Computed values

| Formula | Space group | Case | Functional | Remark | Result |
|---|---|---|---|---|---|
| tetragonal Sn$_2$TiO$_4$ | #135 | lutetium dopant on a titanium site (LuTi), substitution level 1/4 | DFT-HSE06 | - | substitution energy 0.73 eV |
| hexagonal Ta$_6$Ga$_5$ | #194 | aluminum dopant on a gallium site (AlGa) (next to 8 Ta), substitution level 1/20 | DFT-HSE06 | - | mean density of states in a window of roughly ±0.4 eV centred on E$_F$ 0.309 states/eV per atom |
| triclinic BaAg$_2$SnS$_3$Se | #1 | mercury dopant on a silver site (HgAg) (site 2 of 2), substitution level 1/8 | optB88-vdW | doubtful: it includes the strain energy of another functional's geometry | substitution energy 0.81 eV |
| Hf3N2O3 | Cm | Se substituting for N (site 1 of 4), 1 in 8 | DFT-r2SCAN | doubtful: a label or description may not fit the structure that was computed | doped-site bond distance d$_{avg}$, averaged over the 4 nearest neighbours 2.754 Å |
| tetragonal Au$_3$Ag(100) surface | #139 | 4.1 Å thick layer | DFT-PBEsol | - | work function Φ 5.12 eV |
| AgAuCu2F12 | C2 | - | vdW-DF2 | - | largest local spin magnetic moment μ$_{spin}$ 0.586 μB |
| trigonal Cu$_2$AsCl(11-20) surface | #156 | 8.3 Å thick layer | DFT-PBEsol | - | γ$_{surf}$ 0.19 J/m2 |
| trigonal Ru$_3$Ir$_2$Co | #164 | platinum dopant on an iridium site (PtIr), 5.56% Pt substitution | DFT-PBEsol | doubtful | total magnetization of the cell 11 μB |
| rhombohedral Cd$_4$S$_3$Se | #160 | indium dopant on a cadmium site (InCd) (site 1 of 8), substitution level 1/24 | N12 | doubtful: the cell, or its vacuum, may be too small for this result | computed widest band gap in the vicinity of the Fermi level 0.511 eV |
| rhombohedral LaYSbTe | #160 | lead dopant on an antimony site (PbSb), substitution level 1/7 | DFT-r2SCAN | - | mean density of states in a window of roughly ±0.4 eV centred on E$_F$ 0.410 states/eV per atom |
| triclinic Ir$_8$SiO$_{15}$ | #1 | far configuration | HISS | - | mean density of states in a window of roughly ±0.4 eV centred on E$_F$ 0.363 states/eV per atom |
| Nb$_5$Pd$_4$As$_4$ | - | slab model of the (110) surface, ~7 Å thick, outermost Pd replaced by Ni | DFT-r2SCAN | - | mean density of states in a window of roughly ±0.2 eV centred on E$_F$ 0.436 states/eV per atom |
| Sr2Pd4P3 | I-4m2 | - | DFT-PBEsol | - | min. optical phonon freq. at Γ (imag. as negative) 74.02 cm-1 |
| Ir4CuGa3 | I4/mmm | - | DFT-r2SCAN | - | mean density of states in a window of roughly ±0.2 eV centred on E$_F$ 0.290 states/eV per atom |
| hexagonal Zr$_2$VFe$_3$(10-10) surface | #194 | 8.7 Å thick layer | DFT-r2SCAN | doubtful | work function Φ 3.63 eV |
| FeSeS | P21/c | neutral S interstitial, 24-atom cell | DD-RSH-CAM | - | computed widest band gap in the vicinity of the Fermi level 1.355 eV; computed HOMO-LUMO energy gap ΔE$_{HL}$ 1.355 eV |
| Mg3MnO4 | Pmmm | N substituting for O (site 1 of 3), 1 in 16 | DFT-r2SCAN | - | lattice parameter along the a axis 2.995 Å; unit-cell parameter b 4.298 Å; lattice constant c 5.999 Å; doped-site bond distance d$_{avg}$, averaged over the 6 nearest neighbours 2.080 Å; lattice volume change on a per-atom basis -0.097 % |
| Sc3P2 | Pnma | As substituting for P (8-fold site), 6.25% As | DFT-r2SCAN | - | mean density of states in a window of roughly ±0.4 eV centred on E$_F$ 0.679 states/eV per atom |
| tetragonal Zr$_4$NO(110) surface | #109 | 8.0 Å thick layer | WC | - | mean density of states in a window of roughly ±0.2 eV centred on E$_F$ 1.166 states/eV per atom |
| Pd8PtTe6 | Pm | middle pair | DFT-PBEsol | - | mean density of states in a window of roughly ±0.4 eV centred on E$_F$ 0.525 states/eV per atom; energy of the pair relative to the two isolated defects -0.002 eV |
| tetragonal Ti$_3$Au$_4$ | #139 | neutral gold vacancy (VAu) (10-fold site), 35-atom simulation cell, Au-rich chemical potentials | N12 | doubtful: it includes the strain energy of another functional's geometry | ΔE$_f$ 1.91 eV |
| tetragonal In$_4$GaAs$_4$Sb(100) surface | #119 | 6.5 Å thick layer | DFT-HSE06 | - | computed E$_{gap}$ 0.53 eV |
| monoclinic CsAsH$_2$ | #8 | - | DFT (LDA) | - | computed widest band gap in the vicinity of the Fermi level 1.571 eV; computed HOMO-LUMO energy gap ΔE$_{HL}$ 1.571 eV |
| hexagonal La$_2$Cu$_3$Al | #194 | neutral antisite copper on the aluminum sublattice (CuAl), 36-atom cell, μ$_i$ = μ$_i$(pure element) | DFT-r2SCAN | - | ΔE$_f$ 1.01 eV |